Calculated properties

VASP (r2SCAN) predicts that GaP doped with magnesium to a concentration of 1×10¹⁵ cm⁻³ at a strain of +0.43% (remark: the next with an even envelope) has a ΔE to the next level of 24.8 meV.